Computed values

| crystal | space group | case | functional | remark | formation energy [eV] |
|---|---|---|---|---|---|
| tetragonal Sc3Pd12Sn | P4/mmm | neutral Pd vacancy (site 4 of 5), 32-atom cell, from the pure elements | r2SCAN | - | 1.70 |
| rhombohedral Zr3TaC2N2 | R-3m | neutral C vacancy, 32-atom cell, from the pure elements | SevenNet-0 (machine-learned potential) | - | 1.51 |
| tetragonal Zr4CoPd | P4/mcc | neutral Zr antisite on the Pd site, 24-atom cell, from the pure elements | optPBE-vdW | doubtful: it includes the strain energy of another functional's geometry | 2.51 |
| Fe2Co2PtNi3 | Pmm2 | neutral Fe vacancy (next to 6 Co and 6 Ni), 32-atom cell, from the pure elements | r2SCAN | - | 2.31 |
| Co3GaAl3 | R-3m | neutral Co vacancy, 28-atom cell, from the pure elements | PBEsol | - | 0.73 |
| triclinic Cd4Hg2S3Te3 | P1 | neutral Cd vacancy (site 1 of 4), 24-atom cell, from the pure elements | PET-OMat-S (machine-learned potential) | - | 2.42 |
| monoclinic In5Ga3TeSe7 | Pm | neutral Se antisite on the Ga site (site 3 of 3), 32-atom cell, from the pure elements | PET-OMat-S+D3(BJ) (machine-learned potential) | - | 1.78 |
| orthorhombic Cd4ZnS4Te | Imm2 | neutral S vacancy (site 3 of 4), 30-atom cell, from the pure elements | LDA | doubtful: it includes the strain energy of another functional's geometry | 4.17 |
| triclinic HgZnTe2 | P1 | neutral Te vacancy (site 6 of 6), 24-atom cell, from the pure elements | HSE06 | doubtful: it includes the strain energy of another functional's geometry | 1.51 |
| tetragonal YGa6Al | P4/mmm | neutral Ga vacancy (site 1 of 2), 64-atom cell, from the pure elements | PET-OMAD-S (machine-learned potential) | - | 0.65 |
| trigonal Y3CuGa2Al3 | P31m | neutral Y antisite on the Ga site, 27-atom cell, from the pure elements | PBEsol | - | 3.55 |
| hexagonal Ca2HfIr3 | P63/mmc | neutral Hf antisite on the Ir site, 36-atom cell, from the pure elements | PBEsol | - | 1.56 |